BEEF-vdW predicts that the (112̄0) surface of hexagonal C₂GaGeSc₄ [P6̄m2] (6.5 Å film) (remark: doubtful) has a D(E) averaged from about 0.2 eV below to about 0.2 eV above EF of 0.488 states/eV per atom.
SCAN+rVV10 predicts that the (110) surface of tetragonal CaNbRh₂ [P4/mmm] (11.1 Å film) has a D(E) averaged from about 0.2 eV below to about 0.2 eV above EF of 0.691 states/eV per atom.
N12 predicts that the (010) surface of orthorhombic AlB₂CoMn [Amm2] (10.1 Å film) has a D(E) averaged from about 0.2 eV below to about 0.2 eV above EF of 0.673 states/eV per atom.
DFT-PBEsol gives the (101̄0) surface of rhombohedral GaLaPd₂ [R3̄m] (7.6 Å film) a D(E) averaged from about 0.2 eV below to about 0.2 eV above EF of 0.633 states/eV per atom.
DFT-HSE06 predicts that the (001) surface of Ta3Nb8 [C2/m] (6.2 Å film) has a D(E) averaged from about 0.2 eV below to about 0.2 eV above EF of 0.794 states/eV per atom.
DFT-r2SCAN gives trigonal BaCuO₆Te [P312] a D(E) averaged from about 0.2 eV below to about 0.2 eV above EF of 0.520 states/eV per atom.
optB88-vdW gives the (110) surface of tetragonal MgNbTi₂ [P4/mmm] (11.7 Å film) a D(E) averaged from about 0.2 eV below to about 0.2 eV above EF of 1.384 states/eV per atom.
BEEF-vdW gives the (311) surface of L12 GeNi₃ (5.3 Å film) a D(E) averaged from about 0.2 eV below to about 0.2 eV above EF of 1.022 states/eV per atom.
DFT-HSE06 gives tetragonal CaNNiP [P4/nmm] a D(E) averaged from about 0.2 eV below to about 0.2 eV above EF of 0.291 states/eV per atom.
TM gives the (112̄0) surface of trigonal AgAl₂Au₂Ca [P3̄m1] (8.9 Å film) a D(E) averaged from about 0.2 eV below to about 0.2 eV above EF of 0.432 states/eV per atom.
DFT-PBEsol gives the (112̄0) surface of trigonal Ge₂MgSrZn₂ [P3̄m1] (10.7 Å film) a D(E) averaged from about 0.2 eV below to about 0.2 eV above EF of 0.203 states/eV per atom.
HSE03 predicts that a slab model of the (101̄0) surface of Cu₂LaMg (about 8 Å thick, with Au for the outermost Cu) has a D(E) averaged from about 0.2 eV below to about 0.2 eV above EF of 0.569 states/eV per atom.
TASK gives the (110) surface of tetragonal MgNiSc [P4/mmm] (4.5 Å film) a D(E) averaged from about 0.2 eV below to about 0.2 eV above EF of 0.674 states/eV per atom.
DFT-r2SCAN gives the (112̄0) surface of hexagonal IrRhSi₂Zn₄ [P6̄m2] (8.1 Å film) a D(E) averaged from about 0.2 eV below to about 0.2 eV above EF of 0.281 states/eV per atom.
DFT-PBEsol gives Pt5NiGeSi2 [I-4m2] a D(E) averaged from about 0.2 eV below to about 0.2 eV above EF of 0.308 states/eV per atom, an arithmetic mean of the Voigt and Reuss shear moduli of 65.23 GPa, a Hill Young's modulus EH of 177.2 GPa, a C11 of 293.6 GPa, a C12 of 202.1 GPa and a C13 of 168.5 GPa.
DFT (LDA) gives the (110) surface of Ti4IrCu [P4/mmm] (4.2 Å film) a D(E) averaged from about 0.2 eV below to about 0.2 eV above EF of 1.718 states/eV per atom.
DFT-r2SCAN predicts that rhombohedral N₂Nb₃ [R3̄c] has a D(E) averaged from about 0.2 eV below to about 0.2 eV above EF of 0.489 states/eV per atom.
HSE03 predicts that the (001) surface of tetragonal GeSc₂ [P4/nmm] (7.4 Å film) has a D(E) averaged from about 0.2 eV below to about 0.2 eV above EF of 0.229 states/eV per atom.
DFT-PBEsol gives the (100) surface of orthorhombic P₄PdSr₃ [Immm] (11.5 Å film) a D(E) averaged from about 0.2 eV below to about 0.2 eV above EF of 0.521 states/eV per atom.
DFT-r2SCAN predicts that the (110) surface of TiNb2Cu [P4mm] (4.6 Å film) has a D(E) averaged from about 0.2 eV below to about 0.2 eV above EF of 1.022 states/eV per atom.
DFT-PBEsol gives the (112̄0) surface of hexagonal AuInSc [P6̄m2] (11.6 Å film) a D(E) averaged from about 0.2 eV below to about 0.2 eV above EF of 0.931 states/eV per atom.
DFT-r2SCAN predicts that the (11-20) surface of TaCrB4 [P6/mmm] (7.6 Å film) has a D(E) averaged from about 0.2 eV below to about 0.2 eV above EF of 0.382 states/eV per atom, a near-EF spin polarization of 55.47 % and a maximum site-projected spin moment of 1.890 μ_B.
DFT (LDA) predicts that tetragonal Hf₂Mg₂Ti [I4/mmm] has a D(E) averaged from about 0.2 eV below to about 0.2 eV above EF of 0.720 states/eV per atom.
DFT-PBEsol predicts that the (110) surface of tetragonal Pd₅ScZn₄ [P4/mmm] (9.0 Å film) has a D(E) averaged from about 0.2 eV below to about 0.2 eV above EF of 0.332 states/eV per atom.